{"formula": "cubic BAs", "sg": "F-43m", "case": "interstitial Ti", "xc": "r2SCAN", "remark": "this charge state isn't settled", "titanium Bader net charge at a total defect charge of +1 [e]": 1.16, "titanium Bader net charge at a total defect charge of 0 [e]": 1.10}
{"formula": "clean (101) surface of anatase TiO2", "case": "top Ti atom (originally bonded to 5 O) carrying 2 Me2amd (the surface has 2 H on its O atoms; Me2amd = N,N'-dimethylacetamidinate), surface area of 1.55 nm² per cell", "xc": "r²SCAN+rVV10", "remark": "a state may be metastable", "Ti Bader charge [e]": 2.23, "total ligand charge from Bader analysis [e]": -0.87, "Ti atom outward displacement [Å]": 1.61, "smallest bond length linking the titanium atom to the surface [Å]": 1.87, "number of surface atoms still bonded to the Ti atom": 3}
{"formula": "2H-MoSe2", "case": "titanium on the molybdenum site (Ti_Mo)", "xc": "r²SCAN+rVV10", "titanium Bader net charge at a total defect charge of -1 [e]": 1.55, "titanium Bader net charge at a total defect charge of -2 [e]": 1.54}
{"formula": "h-BN", "case": "interstitial titanium (Ti_i)", "xc": "r²SCAN+rVV10", "titanium Bader net charge at a total defect charge of +2 [e]": 1.57, "titanium Bader net charge at a total defect charge of +1 [e]": 1.18, "titanium Bader net charge at a total defect charge of 0 [e]": 1.05, "titanium Bader net charge at a total defect charge of -1 [e]": 0.94}
{"formula": "zinc blende SiC", "case": "titanium on the silicon site (Ti_Si)", "xc": "r2SCAN", "titanium Bader net charge at a total defect charge of 0 [e]": 1.82}
{"formula": "cubic Y2O3", "case": "interstitial titanium (Ti_i)", "xc": "r2SCAN", "remark": "may be far off, from a poor partition", "titanium Bader net charge at a total defect charge of +4 [e]": 2.12, "titanium Bader net charge at a total defect charge of +3 [e]": 1.90, "titanium Bader net charge at a total defect charge of +2 [e]": 1.54, "titanium Bader net charge at a total defect charge of +1 [e]": 1.10}
{"formula": "monoclinic InAl7N8", "sg": "Cm", "case": "titanium on the indium site (Ti_In), alloy with ordered site occupancies", "xc": "r2SCAN", "titanium Bader net charge at a total defect charge of +1 [e]": 2.05}
{"formula": "β-MoSi2", "case": "interstitial titanium (Ti_i)", "xc": "r2SCAN", "remark": "may be far off, from a poor partition", "titanium Bader net charge at a total defect charge of +2 [e]": 0.90, "titanium Bader net charge at a total defect charge of 0 [e]": 0.64}
{"formula": "ceria (CeO2)", "case": "interstitial titanium (Ti_i)", "xc": "r2SCAN", "remark": "this charge state isn't settled", "titanium Bader net charge at a total defect charge of +5 [e]": 2.21}
{"formula": "2H-WSe2", "case": "interstitial titanium (Ti_i)", "xc": "r²SCAN+rVV10", "remark": "this charge state isn't settled", "titanium Bader net charge at a total defect charge of 0 [e]": 1.19}
{"formula": "alpha-SnO", "sg": "P4/nmm", "case": "Ti on Sn's site", "xc": "r²SCAN+rVV10", "titanium Bader net charge at a total defect charge of +1 [e]": 1.84}
{"formula": "polar orthorhombic ZrO2", "case": "titanium on the zirconium site (Ti_Zr)", "xc": "r2SCAN", "titanium Bader net charge at a total defect charge of +2 [e]": 2.33, "titanium Bader net charge at a total defect charge of 0 [e]": 2.35, "titanium Bader net charge at a total defect charge of -1 [e]": 2.06, "titanium Bader net charge at a total defect charge of -2 [e]": 1.75}
{"formula": "c-In2O3", "case": "interstitial titanium (Ti_i)", "xc": "r2SCAN", "titanium Bader net charge at a total defect charge of +4 [e]": 2.23}
{"formula": "monoclinic Al7BN8", "sg": "Cm", "case": "titanium on the aluminum site (Ti_Al), chemically ordered alloy, 4b site, 4 N neighbors, mean bond length 1.90 Å", "xc": "r2SCAN", "remark": "this charge state isn't settled; may be far off, from a poor partition", "titanium Bader net charge at a total defect charge of -1 [e]": 1.34}
{"formula": "zinc blende BP", "sg": "F-43m", "case": "titanium on the boron site (Ti_B)", "xc": "r2SCAN", "titanium Bader net charge at a total defect charge of +1 [e]": 1.43}
{"formula": "cuprite Cu2O", "case": "titanium on the copper site (Ti_Cu)", "xc": "r2SCAN", "titanium Bader net charge at a total defect charge of +2 [e]": 1.72}
{"formula": "alpha-Si3N4", "sg": "P31c", "case": "interstitial titanium (Ti_i)", "xc": "r2SCAN", "remark": "this charge state isn't settled", "titanium Bader net charge at a total defect charge of +3 [e]": 1.88, "titanium Bader net charge at a total defect charge of +2 [e]": 1.50, "titanium Bader net charge at a total defect charge of +1 [e]": 1.12, "titanium Bader net charge at a total defect charge of 0 [e]": 0.86, "titanium Bader net charge at a total defect charge of -3 [e]": 1.06}
{"formula": "orthorhombic HfZrO4", "sg": "Cmmm", "case": "titanium on the hafnium site (Ti_Hf)", "xc": "r2SCAN", "titanium Bader net charge at a total defect charge of 0 [e]": 2.40, "titanium Bader net charge at a total defect charge of -1 [e]": 2.07, "titanium Bader net charge at a total defect charge of -2 [e]": 1.77}
{"formula": "CuAu-ordered GaAlAs2", "sg": "P-4m2", "case": "interstitial titanium (Ti_i), alloy with ordered site occupancies", "xc": "r2SCAN", "titanium Bader net charge at a total defect charge of +2 [e]": 1.21, "titanium Bader net charge at a total defect charge of +1 [e]": 1.04}
{"formula": "free-standing single layer of 1T-ZrSe2 with one adsorbed titanium atom", "xc": "HSE06", "remark": "such sites, shapes and spins missed their lab check", "Bader charge of the Ti atom in charge state -2 [e]": 1.13}